| formula | symmetry | theory | mean electron mass [m_e] |
|---|---|---|---|
| YGaCO | R-3m | GGA-PBEsol | 0.54 |